Computed values

r2SCAN+rVV10 run on β-Si3N4(0001) with 6.0 NH2 and 6.0 NH per nm², reaction N-HfCl2(NH2)* + NH3 → N-HfCl(NH2)2* + HCl (co-reactant's ligand exchange; following N-H* + HfCl4 → N-HfCl3* + HCl and then N-HfCl3* + NH3 → N-HfCl2(NH2)* + HCl; the grafted Hf is bonded to one N and three NH2 of the surface), 1.50 nm² cell (remark: this method missed its lab check on barriers) finished: barrier height with respect to an intermediate = 1.16 eV, transition state energy with respect to the isolated reactants = 0.50 eV, backward barrier from the adsorbed products = 0.95 eV, Ea,overall incl. desorption (largest energy increase from any state to a later one) = 1.99 eV
r2SCAN+rVV10 run on clean GaAs(001)-β2(2×4), reaction SiH4(g) → SiH3* + H* (dissociative adsorption; SiH3 goes to the As atom and H to the Ga atom) at a threefold atom at the trench's edge and the dimer atom that it bears (bare Ga and bare As), surface supercell of 2.55 nm² finished: transition-state interatomic distance of the Si–As bond made in the reaction = 2.67 angstrom, transition-state interatomic distance of the H–Ga bond made in the reaction = 1.69 angstrom, transition-state interatomic distance of the Si–H bond broken in the reaction = 1.76 angstrom, lower bound on the imaginary frequency of the transition state = 375 cm-1
HSE06 ΔSCF on r2SCAN geometries run on monoclinic ZrO2 (space group P21/c), Ga on Zr's site, charge -1, atom: Zr with 7 O at 2.06 to 2.30 Å, 3.5 Å from the defect (remark: such values missed their lab check, which had only other elements) finished: Zr 3d XPS chemical shift relative to the defect-free host = -0.37 eV
PBEsol on rescaled r2SCAN geometries run on IrAl (space group Pm-3m), free-standing 1.17 nm diameter [100] nanowire, 24 atoms per repeat, as Al12Ir12, 300 K, current along the wire (remark: not checked against measurements) finished: G_ball (ΔEF = -0.2 eV) = 12.7 G₀, G_ball (ΔEF = -0.1 eV) = 11.8 G₀, G_ball (ΔEF = +0.1 eV) = 12.0 G₀, G_ball (ΔEF = +0.2 eV) = 12.0 G₀
PBEsol on r2SCAN+rVV10 geometries run on vacancy of Ba paired with a vacancy of O at the 180° domain wall on (100) in tetragonal BaTiO3, with a and b clamped to SrTiO3, charge 0, defect at (0, 0, 0) and (-0.5, -0.5, 0) of the non-polar parent's cell, one defect per 65 Å² of wall (remark: not checked against measurements; the defect partly reverses its neighbours) finished: Eb to the domain wall (positive if attractive) = 0.055 eV, abs(ΔE) between the two domains = 0.000 eV
r2SCAN+rVV10 run on bare NiAl (110) substrate, F atom (bonded to W; F-W 1.88 Å) of intact adsorbed WF6, surface coverage 1.08 nm⁻² (remark: partly dissociated, with a bond stretched by over 18%; may be in another magnetic state; at best metastable, as a reacted form is lower) finished: height h above the top non-H atom of the adsorbate-free slab = 3.7 angstrom
rev-vdW-DF2 run on 4-atom Cu cluster on bare Si0.5Ge0.5(100), with buckled dimers (p(2×2)), before reaction with the surface (remark: the same calculation in r2SCAN+rVV10 missed its lab check; an atom lies within the surface) finished: energy of the heaped or upright form less the flat-lying form = 0.26 eV
DD-RSH-CAM run on GeSi3 (space group P-4m2), Co dopant on a Ge site, atomically ordered alloy (remark: this method missed its lab check) finished: most positive thermodynamically stable charge state = 0.00 e, lower limit of the stable charge states = -1 e